DFT results

| formula | symmetry | functional | remark | energy of mixing from TaPtSe4 and TaZrSe4 in the C2/c structure [meV/atom] |
|---|---|---|---|---|
| Ta2ZrPtSe8 | C2 | PBE+D3(BJ) | doubtful: the cell and its end members may not have kept one structure | 38.27 |